Simulation summary

compound	space group	system	theory	theoretical E_gap [eV]	lab value
Ni2PdCo3	P2/m, No. 10	-	r2SCAN+rVV10	0.00	-
Zn2Cd2Se3Te	P3m1, No. 156	-	HSE06 hybrid DFT	0.81	-
C8H12	C2/c, No. 15	-	TASK	7.63	-
SrWO4	I41/amd	on the lattice of BaWO4	DD-r2SCANH	8.07	-
VWMoMn	P42/mmc	-	r2SCAN meta-GGA	0.00	-
DyIrInGa4	P4/mmm	-	GGA-PBEsol	0.00	-
stannite CCdTS	-	-0.5% uniaxial strain along [110]	r2SCAN meta-GGA	0.33	unstrained Cu2CdSnS4 (stannite, I-42m): band gap 1.29 eV (direct)
Ni4Fe5Si3	Imm2, No. 44	-	HISS	0.00	-
In2O3	C2/m	-3% biaxial strain in the (001) plane	HSE06 hybrid DFT	2.31	unstrained In2O3 (bixbyite, Ia-3): band gap 2.9 eV (direct)
AgPd2Ca2	C2/c, No. 15	-	GGA-PBEsol	0.00	-
TaFeLaBaO6	I-4, No. 82	-	GGA-PBEsol	0.00	-
CaRhF6	R-3	-	HSE06 hybrid DFT	2.21	-
SnZnY	P63/mmc, No. 194	-	r2SCAN meta-GGA	0.00	-
C6HBr2N3O6	C2, No. 5	at 4.5 GPa	DD-RSH-CAM	4.14	-
NbHfCGe	P-3m1, No. 164	on the lattice of HfNbCSn	SOGGA	0.00	-
ordered Ba0.75Sr0.25Mg	P4/mmm, No. 123	-	r2SCAN meta-GGA	0.00	-